Q: What does TASK on r2SCAN geometries give for InGaZnO4 (R3m) with Ce on 11.1% of the Zn sites (1.4×10²¹ cm⁻³) (crystal with Ga and Zn in separate layers, periodic array of neutral dopants, at the undoped r2SCAN lattice, no spin-orbit coupling) (remark: the same calculation in HSE06 missed its lab check)?
A: The optical effective mass of the electrons is 0.492 m_e and the unscreened plasma energy is 1.95 eV.